Q: What does r2SCAN+rVV10 give for the reaction SiH3Cl → SiH3* + Cl* on unpassivated, adsorbate-free p(2x2) Si(100) with asymmetric surface dimers (slab cell with a surface area of 1.18 nm²)?
A: The length of the new Si-Si bond in the product is 2.34 Å and the final-state (FS) bond length of the new Cl–Si bond is 2.08 Å.